Calculated properties

At the BLYP+U level, CdGeK2O4 in No. 82 (remark: doubtful: it relaxed to a cell whose proportions differ from the given one's by over 8%) shows a theoretical smallest direct gap of 2.380 eV.